DFT results

optB88-vdW+U run on C12H24MnN6O2S4 [#14], at 2 gigapascals finished: net magnetic moment μ = 0.10 μB/atom
MACE-MPA-0 (machine-learned potential) run on CaMgCu2As2 [#164] finished: minimum optical phonon frequency ω_min at the Γ point (imaginary modes negative) = 46.02 cm⁻¹
DFT-PBEsol run on ScNbMnFe [#216] finished: Debye temperature from elastic wave velocities = 428.5 K
DFT-r2SCAN run on Ca2ZrS2Se2 [I4/mmm], at 1 GPa finished: (V − V0)/V0 = -1.571 %
DFT-r2SCAN run on Rb3CrS4 [#217] finished: calculated energy gap = 0.00 eV
DFT (LDA) run on MoSeTe [#8], -1.5% biaxial (100) strain at constant perpendicular cell length finished: harmonic average of the effective mass of holes over crystal directions = 1.315 m_0, elastic strain energy = 6.468 meV atom⁻¹, average in-plane normal stress (+ tensile, − compressive) = -3.199 GPa
DFT-r2SCAN run on NiRuF6 [P312] finished: volume per atom = 11.6 Å³/atom
DFT-r2SCAN run on Mn2Fe3Ge [P63/mmc] finished: density = 7.319 g cm⁻³, avg. NN distance rNN = 2.494 Å, unit-cell parameter a = 4.849 Å, c = 7.800 Å, avg. NN distance at the Fe site (12 neighbors) = 2.622 Å